Compound, Space group, System, Theory, Average outward breathing displacement of the defect's nearest neighbours [Å], Maximum change in position of a host atom [Å]
LaRhSn3, "I4mm, no. 107", "v_La (q = 0), 25-atom cell", DFT-r2SCAN, -0.035, 0.145
MgYPt2, "Fm-3m, no. 225", "v_Pt (q = 0), 32-atom cell", DFT-r2SCAN, -0.004, 0.089